Simulation summary

rMS-RPBEl predicts that the (100) CaMnNiP2 surface [I-4m2] (7.5 Å thin film) has a magnetic moment per atom of 0.39 μB/atom. HISS gives an isolated sheet of I4MoOTl [C2] (3L) (remark: not the ground state) a magnetic moment per atom of 0.14 μB/atom. HISS predicts that the (11-20) F6GaNiTl surface [P312] (10.4 Å thin film) has a magnetic moment per atom of 0.22 μB/atom. vdW-DF-C09 gives MnRu5 [P2/m] a magnetic moment per atom of 0.20 μB/atom. HISS gives CoMoRu2 [P-6m2] (remark: doubtful: the run may have ended in a false, metastable or unconverged electronic or spin state) a magnetic moment per atom of 0.85 μB/atom. LDA gives MgMnTeSe [Pmm2] a magnetic moment per atom of 1.25 μB/atom. HSE06 predicts that FeN6Ti5 [C2/m] (remark: not the ground state) has a magnetic moment per atom of 0.39 μB/atom. r²SCAN gives Al2Ga3InMn6 [Cm] a magnetic moment per atom of 1.61 μB/atom.